Simulation summary

wurtzite GaN, lithium-oxygen pair (Li_Ga–O_N), charge +1, spin 1, about C1 symmetry, nucleus: Ga with 4 N at 1.93 to 1.95 Å, 1.95 Å from the atom with the most spin, the 2nd highest in isotropic coupling's size of 3 such
functional: PBEsol on HSE06 geometries
remark: the isotropic part lacks core polarization
isotropic ⁶⁹Ga hyperfine coupling a: -35.2 MHz
axial ⁶⁹Ga hyperfine coupling b (A∥ = a + 2b): 0.95 MHz